In₃Hf₅(110) surface (space group No. 123) (4.3 Å film) was studied in r2SCAN, where its mean distance to the nearest neighbour equals 3.023 Å, its distance between the film's outermost nuclei equals 2.374 Å and its shortest distance between two atoms equals 2.949 Å.
wolframite WNiO₄(010) surface (16.9 Å film) was studied in HSE06 (remark: not the ground state), where its mean distance to the nearest neighbour equals 1.845 Å, its distance between the film's outermost nuclei equals 16.26 Å and its shortest distance between two atoms equals 1.748 Å.
Within r2SCAN, IrTi₂Si₂(100) surface (space group No. 127) (9.1 Å film) is found to have a mean distance to the nearest neighbour of 2.473 Å, a distance between the film's outermost nuclei of 8.118 Å and a shortest distance between two atoms of 2.333 Å.
Within r2SCAN, Ti₄MgN₅(001) surface (space group No. 71) (7.5 Å film) is found to have a mean distance to the nearest neighbour of 2.026 Å, a distance between the film's outermost nuclei of 5.920 Å and a shortest distance between two atoms of 1.965 Å.
The (010) surface of Mg3Au2Zn4 (space group C2/m) (8.5 Å film) was studied in r2SCAN, where its mean distance to the nearest neighbour equals 2.617 Å, its distance between the film's outermost nuclei equals 6.567 Å and its shortest distance between two atoms equals 2.436 Å.
The (010) surface of PdSnS (space group Pca21) (6.1 Å film) was studied in PBEsol, where its mean distance to the nearest neighbour equals 2.397 Å, its distance between the film's outermost nuclei equals 3.943 Å and its shortest distance between two atoms equals 2.340 Å.
Within r2SCAN+D3(BJ), an ultrathin sheet of Ta₂BSe₂ (space group No. 166) (2 layers) is found to have a mean distance to the nearest neighbour of 2.418 Å, a height between the outermost atoms of 14.90 Å and a mean spacing of the layers of 9.003 Å.
Ge₂Si₂C(100) surface (space group No. 44) (7.1 Å film) was studied in r2SCAN, where its mean distance to the nearest neighbour equals 2.121 Å and its shortest distance between two atoms equals 1.843 Å.